First-principles data

Tetrakis(dimethylamido)titanium adsorbed on a full inhibitor layer of bis(dimethylamino)dimethylsilane (bound by SiMe2(NMe2)2 + H* → SiC4H12N* + C2H7N; 2.1 per nm²) on non-crystalline SiO$_2$ with 4.1 surface OH groups per square nanometer (1.45 nm² supercell) was studied in optB88-vdW//r2SCAN+rVV10 (remark: not checked against measurements; one patch of a glass that a learned potential made; the slab has a lower form), where its adsorption energy of the intact molecule, negative when bound equals -0.97 eV.

Within r2SCAN+rVV10, tricarbonyl(2,3-dimethylbutadiene)ruthenium adsorbed on a full inhibitor layer of acetic acid (bound by AcOH → C2H3O2* + ½ H2; 7.6 per nm²) on clean Ru(0001) (1.57 nm² supercell) (remark: not checked against measurements) is found to have an adsorption energy of the intact molecule, negative when bound of -0.45 eV.

Mo(CO)6 adsorbed on a full inhibitor layer of trichloro(propyl)silane (bound by Si(nPr)Cl3 + H* → SiC3H7Cl2* + HCl; 2.6 per nm²) on amorphous Si$_3$N$_4$ with 4.3 NH$_2$ and 4.3 NH per 100 Å² of surface (1.16 nm² supercell) was studied in ωB97M-V//r2SCAN+rVV10 (remark: not checked against measurements; one patch of a glass that a learned potential made; the slab has a lower form), where its adsorption energy of the intact molecule, negative when bound equals -0.68 eV.